VWSn (I4/mmm), Ti substituting for V, 1 in 10 by GGA-PBEsol → energy of substitution -0.23 eV
rhombohedral YAlCO (R-3m, no. 166), N atom occupying a C lattice site, 1 in 8 by HSE06 (remark: doubtful: it includes the strain energy of another functional's geometry) → energy of substitution -1.65 eV
Sn7Ge4Si3 (Cm), Al substituting for Ge (next to 3 Ge and 1 Sn), 1 in 12 by SevenNet-l3i5 (machine-learned potential) → energy of substitution 0.08 eV
tetragonal Sr2Pt3AgSn4 (P-4m2, no. 115), Pd atom occupying a Pt lattice site (4-fold site), 1 in 12 by PET-OMat-S (machine-learned potential) → energy of substitution 0.07 eV